Computed values

## BiLuBa₂O₆ in R-3, gap: HSE06, wavelength: 260, period: 100, width: 30, height: 150
Meep, on r2SCAN with the gap of HSE06 results
wire grid's extinction ratio at 260 nm: 12.2 dB
wire grid's transmittance at 260 nm: 59 %